DFT results

formula, symmetry, case, theory, remark, low-frequency dielectric constant, measured
Cu₂GaAlO₄, "P3̄m1, #164", under biaxial strain of +1.2% in the (0001) plane, DFT-PBEsol, -, 10.0, -
TiSiO4, Cmmm, -, DFT (LDA), doubtful, 72.8, "Ti0.5Si0.5O2 (alloy): static permittivity 23 (sol-gel film calcined at 600 C, 0.5 kHz to 13 MHz, approximate)"
Cu₂InGaO₄, "P2/m, #10", -, DFT-PBEsol, doubtful, 9.9, -
GaAl₂N₃, "Immm, #71", under biaxial strain of +1% in the (001) plane, DFT-PBE, -, 31.6, -
KCdCO3F, P-6m2, -, DFT-PBE, doubtful, 13.5, -
2H-AlP, -, -, revPBE+D3(BJ), -, 10.1, "AlP (cubic, F-43m): static permittivity 9.6"
GaAl₄As₅, "Imm2, #44", "uniaxial strain ∥ [001]: +1%, transverse dimensions constant", DFT (LDA), -, 12.2, -
MgHfO3, P4mm, -, DFT (LDA), -, 33.7, -